First-principles data

Crystal; Space group; System; Functional; CBM depth below vacuum [eV]
GeI2; P63mc; 2D sheet, 1-layer slab; MS0; 3.58